Computed values

* (10-10)-oriented As2MnNb surface [P-3m1, trigonal], 12.4 Å thick layer: PBE surface energy σ 1.0 J/m^2
* Sr2PdO3 [Immm], (001) surface, 12.7 Å film: PBE conduction band minimum below the vacuum level 2.5 eV